PET-MAD-S 1.6 (machine-learned potential) gives the (100) facet of Sr2LaTaAs4 (space group C2/m) (film 14.3 angstroms in thickness) a surface energy of 1.29 J/m2.
rev-vdW-DF2 gives the point defect As_C (site 1 of 3) in Ti6C5N (space group C2/m) (1-in-15 replacement) (remark: doubtful: it includes the strain energy of another functional's geometry) a substitution energy of 2.78 eV.
DFT-PBE predicts that the neutral point defect V_Mg (site 3 of 3) in Mg3ZnF8 (space group Pmmm) (36-atom supercell, referenced to the pure elements) has a formation energy of 11.94 eV.
DFT-PBEsol predicts that the (010) facet of TiGeO4 (space group Cmmm) (film 12.9 angstroms in thickness) has an electron affinity of 6.42 eV.
SCAN predicts that BST50 (BaSrTi2O6) (space group I4mm) has a volume of 12.5 Å³/atom.
DFT-r2SCAN predicts that BiSbSeTe2 (space group Cm) has a volume of 33.2 Å³/atom.
DFT-PBEsol gives the point defect I_Te (site 1 of 3) in a sheet of Sb4S3Te3 (1-in-6 replacement) a substitution energy of 0.26 eV.
DFT-PBE predicts that the neutral point defect V_Ge (site 2 of 2) in Ge2SiN4 (space group Cc) (cell size N_atoms = 28) has a net spin moment of the cell of 4 μB.
DFT-PBE predicts that the point defect I_Se in scandium monoselenide (ScSe) (space group I4/mmm) (-1.6% (001) epitaxial strain, dopant fraction 1/16) has a substitution energy of 2.65 eV.
DFT-PBEsol gives the (100) facet of WCu (space group P4/nmm) (film 6.4 angstroms in thickness) a surface energy of 2.69 J/m2.
RPBE gives the (0001) facet of corundum vanadium sesquioxide (film 4.7 angstroms in thickness) a work function of 3.05 eV. As measured, V2O3 (R-3c) has a work function of 4.9 eV (average for clean surface).
DFT-HSE06 predicts that the (100) facet of Y2Sc2InN5 (space group C2/m) (film 9.6 angstroms in thickness) has a calculated smallest direct gap of 1.013 eV.